1. clean amorphous InGaZnO4, surface Zn atom (bonded to 3 O, and to Cl of the adsorbate; 2.7 Å below the adsorbate-free surface's top heavy atom) beside intact adsorbed BCl3, surface concentration Γ = 0.86 nm⁻²: r2SCAN+rVV10 (remark: one small patch, and a learned potential made the glass; partly dissociated, with a bond stretched by over 18%; at best metastable, as a reacted form is lower) d_min(Zn–O) 1.91 Å, longest Zn–O bond 1.96 Å, Zn(surface)-Cl(adsorbate) bond distance 2.59 Å
2. gas-phase reaction Al(EtCp)I2 → AlHI2 + cyclo[C(CHCH3)CHCHCHCH]: transition-state theory on r2SCAN-D4//PBE0-D3(BJ) with Lindemann falloff (remark: the same calculation in ωB97M-V missed its lab check on main-group rates; the saddle lies below the separated products; a bond opens before this saddle, over an unknown barrier) upper bound on the rate constant as log10(k/s⁻¹), 300 °C, 100 Pa N2 -2.0